First-principles data

Compound, expt., Functional, Remark, Result
In(101) in contact with rutile-structured RuO2(100), -, r²SCAN+rVV10, this method failed its lab check, interfacial cleavage energy 1.73 J m-2; W_adh (upper limit 2 × metal surface energy) 1.03 J m-2; wetting angle θ 0 degrees
cubic CoSi(100)/cubic LiI(100) interface, -, r²SCAN+rVV10, this method failed a lab check: work of separation, work of separation (WoS) 0.71 J m-2
"tetragonal AlInAs2(100) [zincblende (110)]/tetragonal InGaAs2(112) [zincblende (110)] interface, fit 3", -, r²SCAN+rVV10, -, interfacial separation energy per unit area 1.69 J m-2; distance between the closest film and substrate atoms 2.46 Å; interface dipole barrier 0.12 eV
cubic InP(100)/tetragonal Cu2CdGeSe4(001) interface, -, r²SCAN+rVV10, -, work of separation (WoS) 1.37 J m-2; shortest nearest-neighbor distance across the interface 2.23 Å; potential step due to the interface dipole 0.31 eV
tetragonal HfO2(100)/cubic CuCl(100) interface, -, r²SCAN+rVV10, -, work of separation (WoS) 0.77 J m-2; shortest nearest-neighbor distance across the interface 1.86 Å; potential step due to the interface dipole -1.92 eV
R-3c GaBO3(10-14) on I4/mmm Sr4P2O(001), -, r²SCAN+rVV10, -, work of separation (WoS) 1.02 J m-2; shortest nearest-neighbor distance across the interface 2.28 Å; potential step due to the interface dipole 0.42 eV
cubic MgAu(110)/orthorhombic perovskite SrRuO3(100) interface, -, r²SCAN+rVV10, -, work of separation (WoS) 2.10 J m-2; shortest nearest-neighbor distance across the interface 1.89 Å; contact potential -0.78 eV
monoclinic Pt3Si(110)/tetragonal YSi2(001) interface, -, r²SCAN+rVV10, -, work of separation (WoS) 3.75 J m-2; shortest nearest-neighbor distance across the interface 2.31 Å; contact potential 0.94 eV
P63mc InN(11-20) on I41/amd NbBO4(100), -, r²SCAN+rVV10, -, work of separation (WoS) 1.07 J m-2; shortest nearest-neighbor distance across the interface 2.09 Å; potential step due to the interface dipole -0.87 eV
Pm-3m PrMg(100) on Pm-3n Nb3Au(100), -, r²SCAN+rVV10, -, work of separation (WoS) 2.71 J m-2; shortest nearest-neighbor distance across the interface 2.93 Å; contact potential -1.96 eV
Au(111) on MgO(110) (rock salt structure), "Au on MgO: work of adhesion = 0.67 J/m² ((100) face, solid metal particles, ultrahigh vacuum, HRTEM particle shape)", r²SCAN+rVV10, this method failed a lab check: a work of adhesion's change between two substrates, interfacial cleavage energy 1.28 J m-2; W_adh (upper limit 2 × metal surface energy) 1.28 J m-2; wetting angle θ 87 degrees
Pm-3m Ti3AlN(100) on P6/mmm La10Si8O3(10-10), -, r²SCAN+rVV10, -, work of separation (WoS) 1.98 J m-2; shortest nearest-neighbor distance across the interface 2.51 Å; contact potential 1.09 eV
L12 HfIr3(100)/monoclinic Y2S3(10-1) interface, -, r²SCAN+rVV10, this method failed a lab check: work of separation, work of separation (WoS) 2.23 J m-2
cubic ZrO2(110)/cubic RbCl(100) interface, -, r²SCAN+rVV10, -, work of separation (WoS) 0.45 J m-2; shortest nearest-neighbor distance across the interface 2.73 Å; potential step due to the interface dipole 0.98 eV
Cu(111) in contact with anti-anatase-structured Mo2N(100), -, r²SCAN+rVV10, -, interfacial cleavage energy 3.07 J m-2; W_adh (upper limit 2 × metal surface energy) 3.07 J m-2; wetting angle θ 49 degrees; separation between the metal and substrate slabs 2.31 Å
Ag(111) on CoSi(001) (FeSi structure), -, r²SCAN+rVV10, -, interfacial cleavage energy 2.21 J m-2; W_adh (upper limit 2 × metal surface energy) 2.21 J m-2; wetting angle θ 38 degrees; separation between the metal and substrate slabs 2.12 Å
cubic Ti2C(110)/hexagonal TaB2(10-11) interface, -, r²SCAN+rVV10, -, work of separation (WoS) 4.08 J m-2; shortest nearest-neighbor distance across the interface 1.59 Å; contact potential -0.49 eV
rhombohedral SrCN2(01-12)/tetragonal Cu2S(100) interface, -, r²SCAN+rVV10, -, work of separation (WoS) 0.62 J m-2; shortest nearest-neighbor distance across the interface 2.01 Å; potential step due to the interface dipole -1.00 eV
hexagonal BaAg5(11-21)/orthorhombic ZnGeN2(010) interface, -, r²SCAN+rVV10, this method failed a lab check: work of separation, work of separation (WoS) 1.66 J m-2
2L-NbSe2, -, r²SCAN+rVV10, this method failed a lab check: work of separation, reversible work of separation per unit interface area 0.376 J m-2
Cu(111) in contact with Sc-terminated aluminium diboride-structured ScB2(11−21), -, r²SCAN+rVV10, -, interfacial cleavage energy 2.48 J m-2; W_adh (upper limit 2 × metal surface energy) 2.48 J m-2; wetting angle θ 70 degrees; separation between the metal and substrate slabs 1.82 Å
tetragonal InGaAs2(100) [zincblende (110)]/tetragonal Rb2CaH4(001) interface, -, r²SCAN+rVV10, -, work of separation (WoS) 0.41 J m-2; shortest nearest-neighbor distance across the interface 1.80 Å; potential step due to the interface dipole 2.43 eV
bilayer BaSb2F12, -, r²SCAN+rVV10, -, reversible work of separation per unit interface area 0.277 J m-2; interlayer shear stiffness 26.0 GPa/nm; z_min(upper-layer nuclei) − z_max(lower-layer nuclei) 0.731 Å
bilayer Nb2PdS6, -, r²SCAN+rVV10, this method failed a lab check: work of separation, reversible work of separation per unit interface area 0.347 J m-2
cubic LaCd(111)/tetragonal Li2CN2(101) interface, -, r²SCAN+rVV10, this method failed a lab check: work of separation, work of separation (WoS) 0.73 J m-2
Co(0001) in contact with thortveitite-structured Sc2Si2O7(110), -, r²SCAN+rVV10, this method failed a lab check: a work of adhesion's change between two substrates, interfacial cleavage energy 0.96 J m-2; W_adh (upper limit 2 × metal surface energy) 0.96 J m-2; wetting angle θ 129 degrees
AlB2-type ThNi2(10-11)/rhombohedral Ga2O3(01-12) interface, -, r²SCAN+rVV10, this method failed a lab check: work of separation, work of separation (WoS) 2.68 J m-2
tetragonal InPS4(100)/tetragonal InGaAs2(001) [zincblende (100)] interface, -, r²SCAN+rVV10, -, work of separation (WoS) 0.33 J m-2; shortest nearest-neighbor distance across the interface 2.55 Å; potential step due to the interface dipole 0.39 eV
orthorhombic Sr2Si(100)/tetragonal InGaSb2(100) [zincblende (110)] interface, -, r²SCAN+rVV10, -, work of separation (WoS) 1.27 J m-2; shortest nearest-neighbor distance across the interface 2.57 Å; potential step due to the interface dipole -2.53 eV
Ir(111) in contact with O-terminated delafossite-structured PtCoO2(0001), -, r²SCAN+rVV10, -, interfacial cleavage energy 3.10 J m-2; W_adh (upper limit 2 × metal surface energy) 3.10 J m-2; wetting angle θ 86 degrees; separation between the metal and substrate slabs 2.01 Å
rhombohedral Bi3Se4(0001)/orthorhombic TiGe2(010) interface, -, r²SCAN+rVV10, -, work of separation (WoS) 0.99 J m-2; shortest nearest-neighbor distance across the interface 2.65 Å; contact potential 0.10 eV
tetragonal HfSiS(001)/orthorhombic NbB(010) interface, -, r²SCAN+rVV10, -, work of separation (WoS) 2.49 J m-2; shortest nearest-neighbor distance across the interface 2.36 Å; contact potential 0.66 eV